First-principles data

formula; symmetry; case; functional; remark; result
RuAl; Pm-3m; K impurity, rich limits from the elemental reference phases or the onset of spontaneous vacancy formation, neglecting secondary compound phases; optB86b-vdW on r²SCAN geometries; "the same calculation in r2SCAN missed its lab check; may not be converged with the cell's size; this route is in doubt"; "Q (V_Ru mechanism, equilibrium, Ru-rich, from the most stable site) 3.45 eV; activation energy for Ru-vacancy-mediated diffusion at equilibrium under Al-rich conditions, referenced to the most stable site 2.19 eV"
RuSi; Pm-3m; Ta impurity, rich limits from the elemental reference phases or the onset of spontaneous vacancy formation, neglecting secondary compound phases; optB86b-vdW on r²SCAN geometries; "the same calculation in r2SCAN missed its lab check; this route is in doubt"; "Q (V_Ru mechanism, equilibrium, Ru-rich, from the most stable site) 5.40 eV; activation energy for Ru-vacancy-mediated diffusion at equilibrium under Si-rich conditions, referenced to the most stable site 3.93 eV"
RuTi; Pm-3m; Cd impurity, rich limits from the elemental reference phases or the onset of spontaneous vacancy formation, neglecting secondary compound phases; r2SCAN; "this method missed its lab check; this route is in doubt"; "Q (V_Ru mechanism, equilibrium, Ru-rich, from the most stable site) 9.23 eV; activation energy for Ru-vacancy-mediated diffusion at equilibrium under Ti-rich conditions, referenced to the most stable site 5.22 eV"